DFT results

β-Si3N4 [No. 176], P_N defect, 0 charge state, slightly distorted from Cs to C1 symmetry / RPBE at r2SCAN's lattice / mean distance from P to 3 Si neighbours (for the defect's P): 2.111 Å